Calculated properties

[r2SCAN] Pt3Ga7 (space group Im-3m): interband ε2 at 3 eV = 15, interband ε2 at 5 eV = 8.1
[r2SCAN] Sc3Ru3GeSi2 (space group P-62m): interband ε2 at 0.5 eV = 5.4, interband ε2 at 0.75 eV = 25, interband ε2 at 1 eV = 23, interband ε2 at 1.25 eV = 21, interband ε2 at 1.5 eV = 24, interband ε2 at 2 eV = 19
[r2SCAN] TaNb4Sn (space group C2/m): interband ε2 at 0.5 eV = 88, interband ε2 at 0.75 eV = 61, interband ε2 at 1 eV = 43, interband ε2 at 1.25 eV = 35, interband ε2 at 1.5 eV = 29, interband ε2 at 2 eV = 25
[r2SCAN] rhombohedral CaNiCu2 (space group R3m, no. 160): interband ε2 at 0.5 eV = 27, interband ε2 at 0.75 eV = 11, interband ε2 at 1 eV = 12, interband ε2 at 1.25 eV = 13, interband ε2 at 1.5 eV = 14, interband ε2 at 2 eV = 12
[r2SCAN] monoclinic Pd8ZnSb2 (space group C2/m, no. 12): interband ε2 at 3 eV = 9.5, interband ε2 at 5 eV = 5.9
[r2SCAN+rVV10] La6As3Te2Se (space group C2/m): interband ε2 at 0.5 eV = 11, interband ε2 at 0.75 eV = 5.5, interband ε2 at 1 eV = 2.1, interband ε2 at 1.25 eV = 1.0, interband ε2 at 1.5 eV = 0.67, interband ε2 at 2 eV = 1.5
[r2SCAN] monoclinic La3Au4Sn2 (space group C2/m, no. 12): interband ε2 at 3 eV = 9.8, interband ε2 at 5 eV = 8.5
[r2SCAN] Mn2VGa (space group P4/mmm): interband ε2 at 3 eV = 19, interband ε2 at 5 eV = 9.1
[r2SCAN] rock-salt ZrP: interband ε2 at 3 eV = 12, interband ε2 at 5 eV = 9.4
[r2SCAN] rhombohedral La3Rh7Pt2 (space group R-3m, no. 166): interband ε2 at 3 eV = 18, interband ε2 at 5 eV = 8.7
[r2SCAN] monoclinic YAu11In (space group C2/m, no. 12): interband ε2 at 0.5 eV = 107, interband ε2 at 0.75 eV = 71, interband ε2 at 1 eV = 51, interband ε2 at 1.25 eV = 34, interband ε2 at 1.5 eV = 24, interband ε2 at 2 eV = 12
[r2SCAN] hexagonal La2Pd6As3 (space group P-62m, no. 189): interband ε2 at 3 eV = 10, interband ε2 at 5 eV = 5.7
[r2SCAN+rVV10] monoclinic La6Ge2TeSe3 (space group C2/m, no. 12): interband ε2 at 0.5 eV = 12, interband ε2 at 0.75 eV = 3.6, interband ε2 at 1 eV = 3.9, interband ε2 at 1.25 eV = 7.2, interband ε2 at 1.5 eV = 8.2, interband ε2 at 2 eV = 7.1
[r2SCAN] orthorhombic NbAlB4 (space group Immm, no. 71): interband ε2 at 3 eV = 12, interband ε2 at 5 eV = 13
[r2SCAN] tetragonal Mg2Pt4ZnSi3 (space group P-4m2, no. 115): interband ε2 at 3 eV = 7.5, interband ε2 at 5 eV = 7.0
[r2SCAN] orthorhombic Sc2Pd4Al3 (space group Cmce, no. 64): interband ε2 at 0.5 eV = 76, interband ε2 at 0.75 eV = 51, interband ε2 at 1 eV = 38, interband ε2 at 1.25 eV = 29, interband ε2 at 1.5 eV = 22, interband ε2 at 2 eV = 14
[r2SCAN] rhombohedral Ag3Bi3AlS8 (space group R-3m, no. 166): interband ε2 at 0.5 eV = 9.4, interband ε2 at 0.75 eV = 7.1, interband ε2 at 1 eV = 3.1, interband ε2 at 1.25 eV = 1.9, interband ε2 at 1.5 eV = 0.77, interband ε2 at 2 eV = 5.0
[r2SCAN] monoclinic LaZn3Ga3 (space group P21/m, no. 11): interband ε2 at 3 eV = 20, interband ε2 at 5 eV = 6.1
[r2SCAN] cubic Sc2PtAg (space group Fm-3m, no. 225): interband ε2 at 0.5 eV = 86, interband ε2 at 0.75 eV = 43, interband ε2 at 1 eV = 16, interband ε2 at 1.25 eV = 8.3, interband ε2 at 1.5 eV = 5.8, interband ε2 at 2 eV = 5.6
[r2SCAN+rVV10] rhombohedral Sb(SeO3)2 (space group R3, no. 146): interband ε2 at 0.5 eV = 0.00, interband ε2 at 0.75 eV = 0.00, interband ε2 at 1 eV = 0.00, interband ε2 at 1.25 eV = 0.00, interband ε2 at 1.5 eV = 0.00, interband ε2 at 2 eV = 0.01
[r2SCAN+rVV10] monoclinic Zr2Te3 (space group C2/m, no. 12): interband ε2 at 3 eV = 8.5, interband ε2 at 5 eV = 8.7
[r2SCAN] BaMg4AuZn2 (space group R-3m): interband ε2 at 3 eV = 6.6, interband ε2 at 5 eV = 2.2
[r2SCAN] monoclinic Ag5Ga2 (space group C2/c, no. 15): interband ε2 at 0.5 eV = 109, interband ε2 at 0.75 eV = 72, interband ε2 at 1 eV = 42, interband ε2 at 1.25 eV = 28, interband ε2 at 1.5 eV = 23, interband ε2 at 2 eV = 15
[r2SCAN] tetragonal CaMg2Rh2 (space group P4/mbm, no. 127): interband ε2 at 3 eV = 10, interband ε2 at 5 eV = 5.8